Within GAM, a (010)-cut slab of Ti₃Ir₂NiIn₂Al (about 13 Å thick (on the ordered crystal's own axes), with Ga for the outermost In) is found to have an E_vac − EF of 4.11 eV.
Within r²SCAN, the (100) surface of Sc2Pd2Sn in P4/mbm (3.7 Å film) is found to have an E_vac − EF of 4.06 eV.
Ca₂Pd₆Sn(0001) in P-3m1 (11.9 Å film) was studied in r2SCAN+D3(BJ)+SOC, where its E_vac − EF equals 4.53 eV.
A (11-20)-cut slab of Pt₂Ag (about 12 Å thick ({110} on the underlying cubic axes), with Li for the outermost Ag) was studied in optPBE-vdW, where its E_vac − EF equals 4.65 eV.
Nb₄Mo₃Cr(1 1 0) in P4/mmm (4.5 Å film) was studied in HSE12 (remark: doubtful), where its E_vac − EF equals 4.45 eV.
Within r²SCAN, Ca₄La₂As₃O₂(1 0 1) in I4/mmm (8.9 Å film) is found to have an E_vac − EF of 2.36 eV.
A (110)-cut slab of ZrNi₂Ga (about 8 Å thick, with Ge for the outermost Ga) was studied in PBEsol, where its E_vac − EF equals 3.80 eV.
Ti₂PtSi₂(1 0 0) in P4/mbm (15.4 Å film) was studied in WC, where its E_vac − EF equals 3.73 eV.